First-principles data

formula, symmetry, functional, remark, Ti-site bond length averaged over the 6 nearest neighbours [Å]
Mg2TiGeO6, C2/m, HSE06, -, 1.955
C₄Ta₃Ti, C2/m, r²SCAN, -, 2.207
TiAlTa2O8, P2, PBEsol, -, 2.005
S₆SnTaTi, Cm, r2SCAN+rVV10, -, 2.452
Pt2TiTeSe5, Cm, PBEsol, -, 2.586
Mo2TiSe6, C2/m, r2SCAN+rVV10, -, 2.528
ordered TiS₁.₅Se₀.₅, Pm, r2SCAN+D3(BJ), -, 2.449
HfS₆SnTi, Cm, r2SCAN+D3(BJ), -, 2.452
S₄Se₂Sn₂Ti, C2/m, r2SCAN+rVV10, -, 2.545
CrP₄Ti₃, P2/m, PBEsol, not the ground state, 2.469
ordered TiI₂.₅Br₀.₅, Cm, r2SCAN+rVV10, -, 2.771
ordered Ti₀.₅Zr₀.₅N, C2/m, r²SCAN, -, 2.176
Se₈SnTa₂Ti, P2/m, r2SCAN+rVV10, -, 2.588
ordered TiS₀.₈Se₁.₂, C2/m, r2SCAN+D3(BJ), -, 2.495
Ag₂Ba₂SSe₄Ti, Cm, PBEsol, -, 2.570
ordered TiSe₀.₇₅Te₁.₂₅, Cm, r2SCAN+rVV10, -, 2.710